Q: What does RPBE give for an O atom in an interstitial site at the Σ11 (113) symmetric tilt grain boundary with tilt axis [11̄0] in fluorite CoSi₂ (A = 0.94 nm² per solute) (remark: not checked against measurements)?
A: The segregation energy of the most favorable segregation site, with respect to an interstitial site in bulk CoSi₂ (negative for binding) is -1.15 eV.